Computed values

SiH3(NiPr2) adsorbate on dimerized Si0.5Ge0.5(100), 2×1 reconstruction, every dimer atom carrying exactly one Cl, coverage 0.82 per nm², intact | r²SCAN+rVV10 (remark: one random arrangement of the alloy; at best metastable, as a reacted form is lower in r2SCAN+rVV10) | adsorption-induced deformation energy of the surface: 0.00 eV | adsorbate distortion energy: 0.00 eV | interaction term of the adsorption energy, with adsorbate and surface in their deformed geometries: -0.42 eV | nonlocal correlation contribution to the adsorption energy (dispersion): -0.32 eV